Computed values

HSE12s gives LiO2Cl (P42/ncm) a calculated smallest direct gap of 4.813 eV. SOGGA gives neutral interstitial tin in Ni7Sn8 (P2/m) (Ni-rich limit, 30-atom supercell) (remark: doubtful: it includes the strain energy of another functional's geometry) a defect formation energy of 2.17 eV. DFT-HSE06 predicts that the (110) surface of VWPd4 (P4/mmm) (5.8 Å film) has a calculated band gap of 0.00 eV. DFT-HSE06 gives the (001) surface of Pd2B (Pnnm) (4.7 Å film) a density of states within about 0.2 eV of the Fermi level of 0.345 states/eV per atom. DFT-HSE06 predicts that a neutral phosphorus-site vacancy (site 2 of 4) in Cu4GaP10 (R3m) (30-atom supercell, elemental reference states) (remark: doubtful: it includes the strain energy of another functional's geometry) has a defect formation energy of 0.99 eV. DFT-HSE06 gives Rb2CdO2 (Pbcn) a calculated smallest direct gap of 2.717 eV. DFT-r2SCAN predicts that Ni2Sn(10-10) surface (P63/mmc) (slab thickness = 11.0 Å) has a mean distance to the nearest neighbour of 2.486 Å, a distance between the film's outermost nuclei of 10.13 Å and a shortest distance between two atoms of 2.385 Å. DFT-PBEsol gives the (100) surface of Y2Pt2Bi (P4/mbm) (15.8 Å film) a calculated band gap of 0.00 eV. DFT-r2SCAN gives ordered Mg0.4Cd0.6Se0.4Te0.6 (Imm2) a calculated smallest direct gap of 1.546 eV. DFT-HSE06 gives LiVF6 (C2/m) a calculated widest gap near the Fermi level of 4.880 eV and a calculated gap between filled and empty levels of 4.880 eV. PET-MAD-S 1.6 (machine-learned potential) predicts that cryolite-type sodium hexafluoroscandate(001) surface (slab thickness = 12.2 Å) has a surface energy of 0.55 J/m2. WC gives a neutral gold-site vacancy (8-fold site) in Ca4RhAu3 (R-3m) (simulation box of 32 atoms) a density of states within about 0.4 eV of the Fermi level of 0.476 states/eV per atom.